Simulation summary

Within DFT-PBEsol, a thin (111)-oriented layer of Br6 K2 V1 (thickness ≈ 12 Å, indices referred to the ordered cell, Ag substituted for the outermost K) is found to have a work function of 5.86 eV.
Within DFT-PBEsol, the (110) surface plane of Al1 Cu2 Ta1 (P4mm, tetragonal) (6.0 Å slab) is found to have a work function of 4.38 eV.
The (11-20) surface of Zr2C (R-3m) (6.6 Å film) was studied in DFT-HSE06, where its work function equals 3.04 eV.
Within DFT-HSE06, the (100) surface plane of Ag1 Al2 Co1 (I-4m2, tetragonal) (11.0 Å slab) is found to have a work function of 3.95 eV.
Within r2SCAN+rVV10, a nanosheet of Pt1 Se6 Ta2 (C2/m, monoclinic) (1 monolayer) (remark: doubtful) is found to have a work function of 5.16 eV.
Within AM05, the (0001) surface plane of Ca3 Mg4 (P6_3/m, hexagonal) (8.2 Å slab) is found to have a work function of 2.28 eV.
The (110) surface of ScAuAg (P4/mmm) (7.4 Å film) was studied in DFT-PBEsol, where its work function equals 4.18 eV.
The (100) surface plane of Al1 N3 Sc2 (P2_1/m, monoclinic) (5.3 Å slab) was studied in DFT-r2SCAN, where its work function equals 3.32 eV.